the RbLaS2(10-14) [R-3m]/BeSe(110) [F-43m] interface was studied in r2SCAN+rVV10 with HSE06 band edges, where its ΔEv (RbLaS2 relative to BeSe) equals 0.23 eV and its ΔEc (RbLaS2 relative to BeSe) equals 0.32 eV.

Within r2SCAN+rVV10 with HSE06 band edges, the LaAlO3(110) [Pm-3m]/BN(110) [F-43m] interface is found to have a ΔEv (LaAlO3 relative to BN) of -1.88 eV and a ΔEc (LaAlO3 relative to BN) of -2.80 eV.

the Ge(100) [Fd-3m]/Pb2ZrTiO6(110) [I4mm] [perovskite (100)] interface was studied in r2SCAN+rVV10 with HSE06 band edges, where its ΔEv (Ge relative to Pb2ZrTiO6) equals 2.95 eV.

the Cu3NbS4(110) [P-43m]/GaAs(110) [F-43m] interface was studied in r2SCAN+rVV10 with HSE06 band edges, where its ΔEv (Cu3NbS4 relative to GaAs) equals -0.78 eV and its ΔEc (Cu3NbS4 relative to GaAs) equals 0.49 eV.

P-421m BaSe3(100) on Fm-3m SrCl2(111) was studied in r2SCAN+rVV10 with HSE06 band edges, where its ΔEv (BaSe3 relative to SrCl2) equals 2.29 eV and its ΔEc (BaSe3 relative to SrCl2) equals -2.50 eV.

Within r2SCAN+rVV10 with HSE06 band edges, the NdPdBi(110) [F-43m]/Si2CN4(100) [Aea2] interface (remark: 4f levels left out) is found to have a ΔEv (NdPdBi relative to Si2CN4) of 2.82 eV and a ΔEc (NdPdBi relative to Si2CN4) of -2.73 eV.

Within r2SCAN+rVV10 with HSE06 band edges, the InGa3N4(010) [Cm] [wurtzite (11-20)]/AlN(10-10) [P6_3mc] interface is found to have a ΔEv (InGa3N4 relative to AlN) of 0.74 eV and a ΔEc (InGa3N4 relative to AlN) of -2.71 eV.

the ZnSnP2(110) [I-42d]/AlInP2(100) [P-4m2] [zincblende (110)] interface was studied in HSE (remark: not checked against measurements), where its ΔEv (ZnSnP2 relative to AlInP2) equals 0.28 eV and its ΔEc (ZnSnP2 relative to AlInP2) equals -0.18 eV.